Computed values

Formula; Space group; System; Method; Result
lutetium fluoride LuF₃; P3̄m1, no. 164; +2.4% biaxial strain in the (0001) plane, other dimensions held; PBE; "average nearest-neighbor distance ⟨dNN⟩ 2.224 angstrom; smallest first-neighbour distance of fluorine 2.126 angstrom; maximum first-shell F–neighbour separation r_max 2.415 angstrom"
yttrium boride YB₂; P6/mmm, no. 191; on the lattice of ScB2; r²SCAN; "average nearest-neighbor distance ⟨dNN⟩ 2.056 angstrom; ⟨d⟩ from the Y site to its 12 NNs 2.534 angstrom"
anatase TiO2; I41/amd; +2% biaxial strain in the (001) plane, other dimensions held; PBEsol; "average nearest-neighbor distance ⟨dNN⟩ 1.967 angstrom; smallest first-neighbour distance of oxygen 1.967 angstrom; maximum first-shell O–neighbour separation r_max 1.984 angstrom"
wurtzite ZnO; P6₃mc, no. 186; +2% uniaxial strain along [0001], other dimensions held; PBE; "average nearest-neighbor distance ⟨dNN⟩ 2.015 angstrom; smallest first-neighbour distance of zinc 2.015 angstrom; maximum first-shell Zn–neighbour separation r_max 2.028 angstrom"
indium oxide In₂O₃; R3̄, no. 148; +1.8% shear strain between [0001] and [11-20]; r²SCAN; "average nearest-neighbor distance ⟨dNN⟩ 2.121 angstrom; smallest first-neighbour distance of oxygen 2.107 angstrom; maximum first-shell O–neighbour separation r_max 2.354 angstrom"
HfZrRuN3; P21/m; on the lattice of HfZrNbN3; PBE; "average nearest-neighbor distance ⟨dNN⟩ 2.146 angstrom; ⟨d⟩ from the Ru site to its 6 NNs 2.259 angstrom"
cubic perovskite KNbO₃; -; -2.25% biaxial strain in the (110) plane, other dimensions held; PBE; "average nearest-neighbor distance ⟨dNN⟩ 2.139 angstrom; smallest first-neighbour distance of niobium 1.967 angstrom; maximum first-shell Nb–neighbour separation r_max 1.990 angstrom"
Na3As-type Na₃Sb; -; on the lattice of Na3Bi; PBE; "average nearest-neighbor distance ⟨dNN⟩ 3.194 angstrom; ⟨d⟩ from the Sb site to its 11 NNs 3.389 angstrom"